Computed values

1. Ba3CaPdO6 (R-3c), at 300 K: r2SCAN lattice thermal conductivity within one 100 nm grain (a) 2.8 W/(m K), lattice thermal conductivity within one 100 nm grain (b) 2.8 W/(m K), lattice thermal conductivity within one 100 nm grain (c) 5.1 W/(m K)
2. CaBiO3 (R3), holes: HSE06 + spin-orbit coupling Seebeck coefficient at 900 K (doping 1e+18 per cm³) 777 μV/K, Seebeck coefficient at 900 K (doping 1e+19 per cm³) 579 μV/K, Seebeck coefficient at 900 K (doping 1e+20 per cm³) 381 μV/K, Seebeck coefficient at 900 K (doping 1e+21 per cm³) 179 μV/K
3. orthorhombic K₂NiAs₂ (Cmcm, orthorhombic): r2SCAN+rVV10 rms displacement at 298 K (As, a) 0.120 Å, rms displacement at 298 K (As, b) 0.142 Å, rms displacement at 298 K (As, c) 0.118 Å
4. trigonal Ti₃O (P312, trigonal): r2SCAN (remark: without LO-TO splitting) highest zone-center phonon frequency 493 cm⁻¹
5. monoclinic InCr₅Se₈ (Cm, monoclinic): r2SCAN net magnetic moment 1.1 μB per atom
6. Mg2RuH6 (Fm-3m): HSE06 electronic permittivity 4.75, refractive index 2.18, birefringence 0.000, reflectance below the gap 0.137, electronic polarisability 9.55 Å³ per formula unit
7. orthorhombic In₂SnO₅ (Cmcm, orthorhombic): r2SCAN highest phonon frequency 776 cm-1, highest longitudinal phonon frequency at gamma 762 cm-1, mean phonon frequency 341 cm-1, Debye temperature of the mean phonon frequency 655 K, widest phonon gap 6 cm-1, zero point energy 63.5 meV/atom
8. monoclinic Sc₂VTe₄ (Cm, monoclinic), T = 600 K: r2SCAN+rVV10 cubic forces at classical thermal displacements percent of harmonic 26, four phonon percent of heat carrying phonons scattering 9, tunnelling percent of conductivity 6